{"formula": "Mg₅RhCu", "sg": "Cmcm", "xc": "r2SCAN meta-GGA", "interband imaginary permittivity ε″ at 3 eV": 9.0, "interband imaginary permittivity ε″ at 5 eV": 2.8}
{"formula": "Pd₂PtZn₈", "sg": "C2/m", "xc": "r2SCAN meta-GGA", "interband imaginary permittivity ε″ at 0.5 eV": 62, "interband imaginary permittivity ε″ at 0.75 eV": 36, "interband imaginary permittivity ε″ at 1 eV": 22, "interband imaginary permittivity ε″ at 1.25 eV": 19, "interband imaginary permittivity ε″ at 1.5 eV": 14, "interband imaginary permittivity ε″ at 2 eV": 11}
{"formula": "Ca₂AuGe₂Si", "sg": "Fmmm", "xc": "r2SCAN meta-GGA", "interband imaginary permittivity ε″ at 3 eV": 13, "interband imaginary permittivity ε″ at 5 eV": 6.6}
{"formula": "ScCuAs₂", "sg": "I4/mmm", "xc": "r2SCAN meta-GGA", "interband imaginary permittivity ε″ at 3 eV": 15, "interband imaginary permittivity ε″ at 5 eV": 9.0}
{"formula": "Ba2Ga3Si2", "sg": "C2/m", "xc": "r2SCAN meta-GGA", "interband imaginary permittivity ε″ at 3 eV": 16, "interband imaginary permittivity ε″ at 5 eV": 6.1}
{"formula": "TiTa₄W", "sg": "C2/m", "xc": "r2SCAN meta-GGA", "interband imaginary permittivity ε″ at 3 eV": 17, "interband imaginary permittivity ε″ at 5 eV": 18}
{"formula": "PtAu2Sn3", "sg": "R-3c", "xc": "r2SCAN meta-GGA", "interband imaginary permittivity ε″ at 3 eV": 10, "interband imaginary permittivity ε″ at 5 eV": 4.6}
{"formula": "Zr2Ag2Al", "sg": "Cmmm", "xc": "r2SCAN meta-GGA", "interband imaginary permittivity ε″ at 3 eV": 13, "interband imaginary permittivity ε″ at 5 eV": 7.3}
{"formula": "YTaAl", "sg": "P4/nmm", "xc": "r2SCAN meta-GGA", "interband imaginary permittivity ε″ at 3 eV": 12, "interband imaginary permittivity ε″ at 5 eV": 6.5}
{"formula": "Mg₂Ni₂AuZn₅", "sg": "P4/mbm", "xc": "r2SCAN meta-GGA", "interband imaginary permittivity ε″ at 0.5 eV": 85, "interband imaginary permittivity ε″ at 0.75 eV": 69, "interband imaginary permittivity ε″ at 1 eV": 42, "interband imaginary permittivity ε″ at 1.25 eV": 32, "interband imaginary permittivity ε″ at 1.5 eV": 24, "interband imaginary permittivity ε″ at 2 eV": 15}
{"formula": "Y2RuRh", "sg": "P4/mmm", "xc": "r2SCAN meta-GGA", "interband imaginary permittivity ε″ at 3 eV": 9.7, "interband imaginary permittivity ε″ at 5 eV": 8.9}
{"formula": "BaCaGe₂", "sg": "Pnma", "xc": "r2SCAN meta-GGA", "interband imaginary permittivity ε″ at 3 eV": 13, "interband imaginary permittivity ε″ at 5 eV": 5.9}
{"formula": "ScZnGe", "sg": "P6₃/mmc", "xc": "r2SCAN meta-GGA", "interband imaginary permittivity ε″ at 0.5 eV": 8.1, "interband imaginary permittivity ε″ at 0.75 eV": 17, "interband imaginary permittivity ε″ at 1 eV": 28, "interband imaginary permittivity ε″ at 1.25 eV": 29, "interband imaginary permittivity ε″ at 1.5 eV": 34, "interband imaginary permittivity ε″ at 2 eV": 23}
{"formula": "Y₂Pt₃GaGe₄", "sg": "P-4m2", "xc": "r2SCAN meta-GGA", "interband imaginary permittivity ε″ at 0.5 eV": 44, "interband imaginary permittivity ε″ at 0.75 eV": 36, "interband imaginary permittivity ε″ at 1 eV": 26, "interband imaginary permittivity ε″ at 1.25 eV": 21, "interband imaginary permittivity ε″ at 1.5 eV": 23, "interband imaginary permittivity ε″ at 2 eV": 18}
{"formula": "La₂MgNi₄Ge₃", "sg": "P-4m2", "xc": "r2SCAN meta-GGA", "interband imaginary permittivity ε″ at 0.5 eV": 95, "interband imaginary permittivity ε″ at 0.75 eV": 38, "interband imaginary permittivity ε″ at 1 eV": 25, "interband imaginary permittivity ε″ at 1.25 eV": 17, "interband imaginary permittivity ε″ at 1.5 eV": 17, "interband imaginary permittivity ε″ at 2 eV": 15}
{"formula": "Ba₂Bi", "sg": "I4/mmm", "xc": "r2SCAN+rVV10", "interband imaginary permittivity ε″ at 3 eV": 9.3, "interband imaginary permittivity ε″ at 5 eV": 6.3}